Simulation summary

Crystal  Space group  System  Functional  Result
SrB2S4  R-3  (01-15) surface, ending in half a plane of S over 2 S and B  r2SCAN  outer atoms move out from slab middle (S) -0.55 Å
LaAsTe  Pnma  (001)-oriented surface, terminated by LaTe over As  r2SCAN+rVV10  outer atoms move out from slab middle (Te) 0.15 Å; outer atoms move out from slab middle (La) -0.37 Å
SmMoO4F  P21/c  (10-2) surface, ending in O over F and 2 O  r2SCAN  outer atoms move out from slab middle (O) -0.52 Å
MoCoTeO6  P21212  (001)-oriented surface, terminated by 2 O over Mo  r2SCAN+U+rVV10  outer atoms move out from slab middle (O) 0.00 Å
strontium yttrium scandium telluride (SrYScTe4)  P2/m  (100)-oriented surface, terminated by half a plane of Sc over Te  r2SCAN+rVV10  outer atoms move out from slab middle (Sc) -0.63 Å
Ti2NbBi  P4/mmm  (100) surface, ending in half a plane of NbBi over 2 Ti  r2SCAN  outer atoms move out from slab middle (Nb) -0.44 Å; outer atoms move out from slab middle (Bi) 0.15 Å
manganese metal  I-43m  (100)-oriented surface, terminated by 2 Mn over 2 Mn and 4 Mn  r2SCAN  outer atoms move out from slab middle (Mn) 0.19 Å
Cr4Al11  P-1  (10-1) surface, ending in Al over Al and CrAl3  r2SCAN  outer atoms move out from slab middle (Al) -0.12 Å